Formula  Symmetry  System  Theory  Difference between the largest and the smallest expansion along the cell's axes, from 300 K to 1200 K, in dynamics under a universal potential [10⁻⁶/K]
Ta4Os14Th11B2O20  No. 123  temperature: 1200  PET-MAD  2.9